Calculated properties

Q: What does r2SCAN+rVV10 give for the reaction HfCp(NMe2)3 → C11H22HfN3* + H* (by C-H scission; HfCp(NMe2)3 = (cyclopentadienyl)tris(dimethylamido)hafnium) at a full inhibitor layer of trichloro(propyl)silane (bound by Si(nPr)Cl3 → SiC3H7Cl* + 2 Cl*; 1.3 per nm²), less one molecule per cell, on Ru(0001) (clean surface) (surface cell area 1.57 nm²) (remark: the inhibitors move aside, over an unknown barrier)?
A: The C–H distance between the reacting atoms in the transition state is 1.52 angstrom, the H–Ru distance between the reacting atoms in the transition state is 1.65 angstrom and the C–Ru distance between the reacting atoms in the transition state is 2.28 angstrom.